Computed values

formula	symmetry	theory	remark	net magnetic moment [μB per atom]
UMgAl3	Cmmm	r²SCAN	-	0.0
Nb5SiSb2	I4/mcm	r²SCAN	-	0.0
La2Rh3Bi	R-3m	r2SCAN+rVV10	-	0.0
Ni3RhGa3Ge	R3	PBEsol	-	0.0
Y2Os5B4	Fmmm	r²SCAN	-	0.0
hR24-WB3	-	r²SCAN	-	0.0
ZrMoP	P-62m	PBE	-	0.0
BaIr2	P6/mmm	PBE	-	0.0
MgNi2In2Sn	R3m	r²SCAN	-	0.0
NaLi2	P63/mmc	r²SCAN	-	0.0
BaCaPb	Pnma	r²SCAN	-	0.0
GdBC	P-6m2	PBE	-	0.0
PbF4	I41/amd	optB86b-vdW	-	0.0
Li2PbZn3Cl12	P-31m	r²SCAN	-	0.0
C49 TiSi2	Cmcm	PBE	-	0.0
BaPoO3	R-3	r²SCAN	-	0.0
CuGeI3	P3m1	r2SCAN+rVV10	-	0.0
W3MoC4	P-6m2	r²SCAN	-	0.0
Sc2AlSi2	P4/mbm	r²SCAN	-	0.0
Zn4SiTe6	P-421m	r2SCAN+rVV10	-	0.0
Rb2Cd2O3	P21/c	r2SCAN+rVV10	-	0.0
ThAg2	P6/mmm	PBE	-	0.0
NaZr4Se5	R3m	r²SCAN	-	0.0
La3Ru7B2	R-3m	r²SCAN	-	0.2
BaZnO2	Pnma	r²SCAN	-	0.0
CuHgCl3	C2221	r2SCAN+rVV10	-	0.0
Rb2MoO4	Pnma	r²SCAN	-	0.0
K3AlS3	C2/m	r²SCAN	-	0.0
Zr2AlSb3	P-4m2	r2SCAN+rVV10	-	0.0
CaCoN	P42/mmc	r2SCAN+rVV10	-	0.0
Sr2NiNbO6	I4/m	r²SCAN	the magnetic order is undecided	0.0
CaTh2Cu3Si3	P-6m2	r²SCAN	-	0.0